Formula	Case	Method	Remark	Result
Mg substituting for one Si atom at a depth of 1.6 Å in Ni/Si-terminated NiSi(010)	lattice constants ordered b < a < c	rev-vdW-DF2	this method missed its lab check on pure metals	substitution energy (Mg taken from solid Mg, Si returned to solid Si) 0.80 eV; segregation energy (from the like site 5.0 Å deep, negative if this site is favored) 0.05 eV
I in place of one Si atom 0.5 Å below the Si/Ti-terminated C54-TiSi2(131) surface	axes a < b < c, I relaxes off the site	rev-vdW-DF2	this method missed its lab check on pure metals; metastable, as the impurity lies lower away from the site	substitution energy (I taken from gaseous HI minus ½ H2, Si returned to solid Si) -0.12 eV; segregation energy (from the like site 4.6 Å deep, negative if this site is favored) -2.13 eV
Nb_Co defect 1.9 Å beneath the Co/Si-terminated (110) surface of CoSi₂	off-site relaxation of Nb	BEEF-vdW on rescaled rev-vdW-DF2 geometries	the same calculation in rev-vdW-DF2 missed its lab check on pure metals	substitution energy (Nb taken from solid Nb, Co returned to ferromagnetic solid Co) 1.46 eV
Zr in place of one Si atom in the top plane of the Si-terminated Mo3Si(110) surface	-	rev-vdW-DF2	this method missed its lab check on pure metals	substitution energy (Zr taken from solid Zr, Si returned to solid Si) 1.34 eV; segregation energy (from the like site 3.2 Å deep, negative if this site is favored) -0.82 eV
Ag substituted for one Si atom 4.5 Å below the Si-terminated hexagonal MoSi₂(10-11) surface	-	rev-vdW-DF2	this method missed its lab check on pure metals	substitution energy (Ag taken from solid Ag, Si returned to solid Si) 2.42 eV
Ir_Co defect 4.3 Å beneath the Co/Si-terminated (100) surface of CoSi	-	rev-vdW-DF2	this method missed its lab check on pure metals; the clean slab may be magnetic	substitution energy (Ir taken from solid Ir, Co returned to ferromagnetic solid Co) 0.31 eV
Ga_Al in NiAl(100) (Al termination, depth 2.9 Å)	-	r2SCAN+rVV10 on rescaled rev-vdW-DF2 geometries	the same calculation in rev-vdW-DF2 missed its lab check on pure metals; the clean slab may be magnetic	substitution energy (Ga taken from gaseous GaH3 minus 3/2 H2, Al returned to solid Al) -0.96 eV
single substitutional Rh impurity in the surface plane of Ru(0001)	-	BEEF-vdW on rescaled rev-vdW-DF2 geometries	the same calculation in rev-vdW-DF2 missed its lab check on pure metals	substitution energy (Rh taken from solid Rh, Ru returned to solid Ru) -0.29 eV; segregation energy (from the like site 4.2 Å deep, negative if this site is favored) -0.26 eV